First-principles data

formula	system	functional	remark	result
gaseous GeH3(hmds)	name: (bis(trimethylsilyl)amino)germane	G0W0@ωB97X-D3(BJ)//ωB97X-D3(BJ)	-	negative of the energy of occupied level 13 relative to vacuum, counted from the highest, degenerate levels grouped 15.0 eV; negative of the energy of occupied level 14 relative to vacuum, counted from the highest, degenerate levels grouped 16.4 eV; negative of the energy of occupied level 15 relative to vacuum, counted from the highest, degenerate levels grouped 18.3 eV
gaseous IrF(CO)3	name: tricarbonylfluoroiridium	G0W0@ωB97X-D3(BJ)//ωB97X-D3(BJ)	not checked against measurements	negative of the energy of occupied level 13 relative to vacuum, counted from the highest, degenerate levels grouped 19.6 eV; negative of the energy of occupied level 14 relative to vacuum, counted from the highest, degenerate levels grouped 20.2 eV; negative of the energy of occupied level 15 relative to vacuum, counted from the highest, degenerate levels grouped 20.7 eV; negative of the energy of occupied level 16 relative to vacuum, counted from the highest, degenerate levels grouped 33.6 eV; negative of the energy of occupied level 17 relative to vacuum, counted from the highest, degenerate levels grouped 35.1 eV; negative of the energy of occupied level 18 relative to vacuum, counted from the highest, degenerate levels grouped 36.4 eV